Simulation summary

* Ag3Bi3SnSe8 in #166, hole carriers: r2SCAN + spin-orbit coupling (remark: The undoped crystal's own electrons and holes change the coefficient by 10 μV/K or more up to 10¹⁹ per cm³ at 300 K, up to 10²⁰ at 600 K and up to 10²⁰ at 900 K, and the second set's often at heavier doping and lower temperature too. Those values hang on the gap, and on giving electrons and holes the same relaxation time. r2SCAN usually makes a gap too narrow. HSE06 gives these bands a gap of 0.45 eV) thermopower S with 1e+18 carriers/cm³ at 900 K 98 uV/K, thermopower S with 1e+19 carriers/cm³ at 900 K 113 uV/K, thermopower S with 1e+20 carriers/cm³ at 900 K 200 uV/K, thermopower S with 1e+21 carriers/cm³ at 900 K 136 uV/K
* CaPO3F·2H2O in #2, conduction-band electrons: r2SCAN + spin-orbit coupling thermopower S with 1e+18 carriers/cm³ at 900 K -555 uV/K, thermopower S with 1e+19 carriers/cm³ at 900 K -358 uV/K, thermopower S with 1e+20 carriers/cm³ at 900 K -173 uV/K
* 6H-CdI2 in P-3m1, electrons: HSE06 + spin-orbit coupling thermopower S with 1e+18 carriers/cm³ at 900 K -656 uV/K, thermopower S with 1e+19 carriers/cm³ at 900 K -458 uV/K, thermopower S with 1e+20 carriers/cm³ at 900 K -264 uV/K, thermopower S with 1e+21 carriers/cm³ at 900 K -101 uV/K
* KNaTiO3 in #15, hole carriers: r2SCAN + spin-orbit coupling thermopower S with 1e+18 carriers/cm³ at 900 K 826 uV/K, thermopower S with 1e+19 carriers/cm³ at 900 K 628 uV/K, thermopower S with 1e+20 carriers/cm³ at 900 K 430 uV/K, thermopower S with 1e+21 carriers/cm³ at 900 K 241 uV/K
* Na2Mg2FeH8 in #55, conduction-band electrons: r2SCAN + spin-orbit coupling thermopower S with 1e+18 carriers/cm³ at 900 K -722 uV/K, thermopower S with 1e+19 carriers/cm³ at 900 K -524 uV/K, thermopower S with 1e+20 carriers/cm³ at 900 K -327 uV/K, thermopower S with 1e+21 carriers/cm³ at 900 K -144 uV/K
* pyrite-type MgTe2, conduction-band electrons: r2SCAN + spin-orbit coupling (remark: The undoped crystal's own electrons and holes change the coefficient by 10 μV/K or more up to 10¹⁸ per cm³ at 900 K, and the second set's often at heavier doping and lower temperature too. Those values hang on the gap, and on giving electrons and holes the same relaxation time. r2SCAN usually makes a gap too narrow. HSE06 gives these bands a gap of 1.73 eV) thermopower S with 1e+18 carriers/cm³ at 900 K -660 uV/K, thermopower S with 1e+19 carriers/cm³ at 900 K -485 uV/K, thermopower S with 1e+20 carriers/cm³ at 900 K -301 uV/K, thermopower S with 1e+21 carriers/cm³ at 900 K -166 uV/K
* Cu2ZnSnSe3S in #8, conduction-band electrons: r2SCAN + spin-orbit coupling (remark: The undoped crystal's own electrons and holes change the coefficient by 10 μV/K or more up to 10¹⁸ per cm³ at 300 K, up to 10¹⁹ at 600 K and up to 10¹⁹ at 900 K, and the second set's often at heavier doping and lower temperature too. Those values hang on the gap, and on giving electrons and holes the same relaxation time. r2SCAN usually makes a gap too narrow. HSE06 gives these bands a gap of 0.68 eV) thermopower S with 1e+18 carriers/cm³ at 900 K -64 uV/K, thermopower S with 1e+19 carriers/cm³ at 900 K -94 uV/K, thermopower S with 1e+20 carriers/cm³ at 900 K -145 uV/K
* WO(P2O7) in #12, conduction-band electrons: HSE06 + spin-orbit coupling thermopower S with 1e+18 carriers/cm³ at 900 K -768 uV/K, thermopower S with 1e+19 carriers/cm³ at 900 K -569 uV/K, thermopower S with 1e+20 carriers/cm³ at 900 K -371 uV/K, thermopower S with 1e+21 carriers/cm³ at 900 K -171 uV/K
* Er2Mo2C3 in #12, hole carriers: r2SCAN + spin-orbit coupling (remark: The undoped crystal's own electrons and holes change the coefficient by 10 μV/K or more up to 10²¹ per cm³ at 300 K, up to 10²¹ at 600 K and up to 10²¹ at 900 K, and the second set's often at heavier doping and lower temperature too. Those values, of which some even have their sign reversed, hang on the overlap, and on giving electrons and holes the same relaxation time. r2SCAN can close a real gap) thermopower S with 1e+18 carriers/cm³ at 900 K -15 uV/K, thermopower S with 1e+19 carriers/cm³ at 900 K -15 uV/K, thermopower S with 1e+20 carriers/cm³ at 900 K -15 uV/K, thermopower S with 1e+21 carriers/cm³ at 900 K -9 uV/K
* K2Hg3Ge2S8 in #5, conduction-band electrons: r2SCAN + spin-orbit coupling thermopower S with 1e+18 carriers/cm³ at 900 K -535 uV/K, thermopower S with 1e+19 carriers/cm³ at 900 K -339 uV/K, thermopower S with 1e+20 carriers/cm³ at 900 K -159 uV/K, thermopower S with 1e+21 carriers/cm³ at 900 K -51 uV/K
* PtIn8O8 in #225, conduction-band electrons: r2SCAN + spin-orbit coupling thermopower S with 1e+18 carriers/cm³ at 900 K -385 uV/K, thermopower S with 1e+19 carriers/cm³ at 900 K -201 uV/K, thermopower S with 1e+20 carriers/cm³ at 900 K -72 uV/K
* ordered Ba0.5Ca0.5O2 in #2, conduction-band electrons: HSE06 + spin-orbit coupling thermopower S with 1e+18 carriers/cm³ at 900 K -628 uV/K, thermopower S with 1e+19 carriers/cm³ at 900 K -430 uV/K, thermopower S with 1e+20 carriers/cm³ at 900 K -240 uV/K, thermopower S with 1e+21 carriers/cm³ at 900 K -97 uV/K
* Ca3MgO4 in #47, hole carriers: HSE06 + spin-orbit coupling thermopower S with 1e+18 carriers/cm³ at 900 K 801 uV/K, thermopower S with 1e+19 carriers/cm³ at 900 K 603 uV/K, thermopower S with 1e+20 carriers/cm³ at 900 K 405 uV/K, thermopower S with 1e+21 carriers/cm³ at 900 K 216 uV/K
* CdS in #186, hole carriers: HSE06 + spin-orbit coupling thermopower S with 1e+18 carriers/cm³ at 900 K 724 uV/K, thermopower S with 1e+19 carriers/cm³ at 900 K 526 uV/K, thermopower S with 1e+20 carriers/cm³ at 900 K 330 uV/K, thermopower S with 1e+21 carriers/cm³ at 900 K 151 uV/K
* SnTa2O6 in C2/m, electrons: r2SCAN + spin-orbit coupling thermopower S with 1e+18 carriers/cm³ at 900 K -751 uV/K, thermopower S with 1e+19 carriers/cm³ at 900 K -553 uV/K, thermopower S with 1e+20 carriers/cm³ at 900 K -357 uV/K, thermopower S with 1e+21 carriers/cm³ at 900 K -173 uV/K
* Li2TaNbO6 in P4mm, electrons: r2SCAN + spin-orbit coupling thermopower S with 1e+18 carriers/cm³ at 900 K -656 uV/K, thermopower S with 1e+19 carriers/cm³ at 900 K -458 uV/K, thermopower S with 1e+20 carriers/cm³ at 900 K -260 uV/K, thermopower S with 1e+21 carriers/cm³ at 900 K -77 uV/K
* ordered Hg0.5Cd0.5S in #160, conduction-band electrons: r2SCAN + spin-orbit coupling (remark: The undoped crystal's own electrons and holes change the coefficient by 10 μV/K or more up to 10¹⁸ per cm³ at 900 K, and the second set's often at heavier doping and lower temperature too. Those values hang on the gap, and on giving electrons and holes the same relaxation time. r2SCAN usually makes a gap too narrow. HSE06 gives these bands a gap of 1.11 eV) thermopower S with 1e+18 carriers/cm³ at 900 K -229 uV/K, thermopower S with 1e+19 carriers/cm³ at 900 K -157 uV/K
* MgBeS2 in #122, hole carriers: r2SCAN + spin-orbit coupling thermopower S with 1e+18 carriers/cm³ at 900 K 782 uV/K, thermopower S with 1e+19 carriers/cm³ at 900 K 584 uV/K, thermopower S with 1e+20 carriers/cm³ at 900 K 387 uV/K, thermopower S with 1e+21 carriers/cm³ at 900 K 199 uV/K
* YSeS in #71, hole carriers: HSE06 + spin-orbit coupling thermopower S with 1e+18 carriers/cm³ at 900 K 600 uV/K, thermopower S with 1e+19 carriers/cm³ at 900 K 521 uV/K, thermopower S with 1e+20 carriers/cm³ at 900 K 325 uV/K, thermopower S with 1e+21 carriers/cm³ at 900 K 136 uV/K
* brucite (Mg(OH)2), hole carriers: HSE06 + spin-orbit coupling thermopower S with 1e+18 carriers/cm³ at 900 K 882 uV/K, thermopower S with 1e+19 carriers/cm³ at 900 K 684 uV/K, thermopower S with 1e+20 carriers/cm³ at 900 K 486 uV/K, thermopower S with 1e+21 carriers/cm³ at 900 K 289 uV/K
* SiAsSe3 in #148, conduction-band electrons: r2SCAN + spin-orbit coupling thermopower S with 1e+18 carriers/cm³ at 900 K -718 uV/K, thermopower S with 1e+19 carriers/cm³ at 900 K -524 uV/K, thermopower S with 1e+20 carriers/cm³ at 900 K -327 uV/K, thermopower S with 1e+21 carriers/cm³ at 900 K -143 uV/K
* Sr9Cu2Zn4O14 in #12, hole carriers: r2SCAN + spin-orbit coupling (remark: The holes are so heavy that they may hop rather than move in bands, which the calculation assumes) thermopower S with 1e+18 carriers/cm³ at 900 K 819 uV/K, thermopower S with 1e+19 carriers/cm³ at 900 K 621 uV/K, thermopower S with 1e+20 carriers/cm³ at 900 K 423 uV/K, thermopower S with 1e+21 carriers/cm³ at 900 K 228 uV/K
* C10H14B2CdCl4N2O4 in P-1, holes: HSE06 + spin-orbit coupling thermopower S with 1e+18 carriers/cm³ at 900 K 769 uV/K, thermopower S with 1e+19 carriers/cm³ at 900 K 570 uV/K, thermopower S with 1e+20 carriers/cm³ at 900 K 371 uV/K, thermopower S with 1e+21 carriers/cm³ at 900 K 167 uV/K
* Cd2P3I in #15, hole carriers: HSE06 + spin-orbit coupling thermopower S with 1e+18 carriers/cm³ at 900 K 703 uV/K, thermopower S with 1e+19 carriers/cm³ at 900 K 506 uV/K, thermopower S with 1e+20 carriers/cm³ at 900 K 312 uV/K, thermopower S with 1e+21 carriers/cm³ at 900 K 138 uV/K
* Ca3MoO6 in C2/m, holes: HSE06 + spin-orbit coupling (remark: The holes are so heavy that they may hop rather than move in bands, which the calculation assumes) thermopower S with 1e+18 carriers/cm³ at 900 K 888 uV/K, thermopower S with 1e+19 carriers/cm³ at 900 K 690 uV/K, thermopower S with 1e+20 carriers/cm³ at 900 K 492 uV/K, thermopower S with 1e+21 carriers/cm³ at 900 K 293 uV/K
* Na2Ga2GeS6 in Fdd2, electrons: r2SCAN + spin-orbit coupling thermopower S with 1e+18 carriers/cm³ at 900 K -705 uV/K, thermopower S with 1e+19 carriers/cm³ at 900 K -507 uV/K, thermopower S with 1e+20 carriers/cm³ at 900 K -310 uV/K, thermopower S with 1e+21 carriers/cm³ at 900 K -119 uV/K
* Cu2GeTe3 in #44, conduction-band electrons: r2SCAN + spin-orbit coupling (remark: The undoped crystal's own electrons and holes change the coefficient by 10 μV/K or more up to 10²⁰ per cm³ at 300 K, up to 10²¹ at 600 K and up to 10²¹ at 900 K, and the second set's often at heavier doping and lower temperature too. Those values, of which some even have their sign reversed, hang on the overlap, and on giving electrons and holes the same relaxation time. r2SCAN can close a real gap) thermopower S with 1e+18 carriers/cm³ at 900 K 1 uV/K, thermopower S with 1e+19 carriers/cm³ at 900 K 0 uV/K, thermopower S with 1e+20 carriers/cm³ at 900 K -5 uV/K, thermopower S with 1e+21 carriers/cm³ at 900 K -38 uV/K
* Sr2SnTe2S2 in #11, conduction-band electrons: r2SCAN + spin-orbit coupling (remark: The undoped crystal's own electrons and holes change the coefficient by 10 μV/K or more up to 10¹⁸ per cm³ at 600 K and up to 10¹⁹ at 900 K, and the second set's often at heavier doping and lower temperature too. Those values hang on the gap, and on giving electrons and holes the same relaxation time. r2SCAN usually makes a gap too narrow. HSE06 gives these bands a gap of 0.87 eV) thermopower S with 1e+18 carriers/cm³ at 900 K -259 uV/K, thermopower S with 1e+19 carriers/cm³ at 900 K -356 uV/K, thermopower S with 1e+20 carriers/cm³ at 900 K -197 uV/K, thermopower S with 1e+21 carriers/cm³ at 900 K -76 uV/K
* BaZn(CO3)F2 in P63/m, electrons: HSE06 + spin-orbit coupling thermopower S with 1e+18 carriers/cm³ at 900 K -561 uV/K, thermopower S with 1e+19 carriers/cm³ at 900 K -364 uV/K, thermopower S with 1e+20 carriers/cm³ at 900 K -183 uV/K, thermopower S with 1e+21 carriers/cm³ at 900 K -84 uV/K
* KB5O6(OH)4·2H2O in #41, conduction-band electrons: HSE06 + spin-orbit coupling thermopower S with 1e+18 carriers/cm³ at 900 K -570 uV/K, thermopower S with 1e+19 carriers/cm³ at 900 K -372 uV/K, thermopower S with 1e+20 carriers/cm³ at 900 K -185 uV/K
* double perovskite Sr2InNbO6 in #14, conduction-band electrons: HSE06 + spin-orbit coupling thermopower S with 1e+18 carriers/cm³ at 900 K -817 uV/K, thermopower S with 1e+19 carriers/cm³ at 900 K -619 uV/K, thermopower S with 1e+20 carriers/cm³ at 900 K -422 uV/K, thermopower S with 1e+21 carriers/cm³ at 900 K -235 uV/K
* ordered PbZr0.5Ti0.5O3 in #107, conduction-band electrons: r2SCAN + spin-orbit coupling thermopower S with 1e+18 carriers/cm³ at 900 K -721 uV/K, thermopower S with 1e+19 carriers/cm³ at 900 K -523 uV/K, thermopower S with 1e+20 carriers/cm³ at 900 K -326 uV/K, thermopower S with 1e+21 carriers/cm³ at 900 K -140 uV/K